Computed values

GeBi$_2$Sb$_2$Te$_7$ (space group P3m1) (biaxially strained by +1% in the (0001) plane) was studied in rev-vdW-DF2, where its elastic strain energy equals 1.336 meV atom⁻¹ and its average in-plane stress (tensile positive) equals 0.657 GPa.